Calculated properties

r²SCAN+rVV10 gives 4H-SiC(000-1), with one H on each top C atom, after adsorbing 6.1 O per nm² (0.98 nm² cell) (remark: a rebuilt layer, which a real surface needn't reach; from a provisional projection; on the hexagonally stacked one of this polytype's two terraces; this coverage is unstable against its neighbours, or a lower structure was missed) a ⟨ICOHP⟩_O–Si for added O bonded to 1 C and 1 Si of -8.82 eV, a ⟨ICOBI⟩_O–Si bond order for added O with 1 C and 1 Si neighbours of 0.76, a ⟨ICOHP⟩_O–C for added O bonded to 1 C and 1 Si of -11.12 eV and a mean oxygen–carbon bond order ICOBI for newly added oxygen bonded to 1 carbon and 1 silicon of 0.93.